DFT results

* MoP2 [C2/m]: PET-OMat-S (machine-learned potential) G_Hill 92.00 GPa, Young's modulus E in the Hill approximation 232.4 GPa, Poisson's ratio (Hill) 0.263, longitudinal sound velocity vl (polycrystalline) 6.942 km/s, polycrystalline transverse sound velocity 3.936 km/s, Debye temperature from elastic wave velocities 531.7 K
* Al6BSb7 [R3m]: r2SCAN electronic density of states near the Fermi level (within about 0.4 eV) 0.055 states/eV per atom
* intermetallic Sc2Mn2NiRh3 [Fmmm]: optB86b-vdW (remark: doubtful: it includes the strain energy of another functional's geometry) enthalpy of formation -0.5 eV/atom
* NaAgHgSiSeTe3 [P1]: PBEsol effective mass of electrons 0.11 m_0
* intermetallic BaCdSn [P63/mmc]: HSE06 cell volume per atom 35 Å3/atom
* Ni2In2Sb [P-3m1], on the lattice of Au2In2Sb: HSE06 calculated band-gap energy 0.0 eV
* C2HgN2 [I-42d], at 1 GPa: HSE06+D3(BJ) calculated band-gap energy 6.1 eV
* BaMnWO6 [P312]: HSE06 (remark: without LO-TO splitting) highest-frequency Γ mode without LO–TO splitting 821 cm^-1
* KYIn2I2Cl4 [P1]: PBEsol static relative permittivity 12
* sodium lithium phosphide (Na2LiP) [P63/mmc]: PBEsol lowest zone-center optical phonon frequency (negative if imaginary) 104.2 cm^-1
* MgScNO [P4/mmm], +1.2% uniaxial deformation along [001]: r2SCAN cell volume per atom 11 Å3/atom
* intermetallic Zr4In3 [P6/mmm]: PBEsol K0 108 GPa
* intermetallic HfZr2 [P6/mmm], ε_biax = -1.5% in the (0001) plane: AM05 (remark: without LO-TO splitting) highest-frequency Γ mode without LO–TO splitting 177 cm^-1
* copper iron chloride (Cu2FeCl4) [I-42m]: BEEF-vdW highest spin magnetic moment among all atomic sites 3.377 Bohr magnetons
* La2RuPtSi6 [Amm2]: HISS electronic density of states near the Fermi level (within about 0.4 eV) 0.246 states/eV per atom, LaPtSi3–LaRuSi3 mixing energy (I4mm endmembers as reference) -19.03 meV/atom
* lanthanum platinum rhodium phosphide (La2PtRhP2) [P-6m2]: SevenNet-l3i5 (machine-learned potential) G_Hill 29.89 GPa, Young's modulus E in the Hill approximation 82.41 GPa, C11 183.4 GPa, C12 137.6 GPa, C13 74.34 GPa, C33 128.1 GPa
* calcium bismuth oxide (Ca5Bi2O2) [P4/mmm]: HISS+SOC cell volume per atom 24 Å3/atom
* magnesium gallium oxide (Mg3Ga2O6) [R3m]: r²SCAN+D3(BJ)-ATM calculated band-gap energy 3.3 eV
* KCdSbCl6 [P312]: SCAN (remark: doubtful) effective mass of electrons 1.21 m_0
* LaPdAsF [P4/nmm]: PET-MAD-S 1.6 (machine-learned potential) (remark: doubtful: it relaxed to a cell whose proportions differ from the given one's by over 8%) cell volume per atom 18 Å3/atom
* magnesium hafnium oxide (Mg2HfO4) [Pbam]: r²SCAN-L cell volume per atom 11 Å3/atom
* barium lanthanum nickel oxide (BaLaNiO4) [I4mm]: HSE06 (remark: doubtful: the run may have ended in a false, metastable or unconverged electronic or spin state) electronic density of states near the Fermi level (within about 0.2 eV) 0.081 states/eV per atom
* Ta4AlSi [I422]: PET-MAD-S 1.6 (machine-learned potential) (remark: without LO-TO splitting) highest-frequency Γ mode without LO–TO splitting 443 cm^-1
* Ca2CdI2Br4 [C2/m]: r²SCAN+D3(BJ) cell volume per atom 34 Å3/atom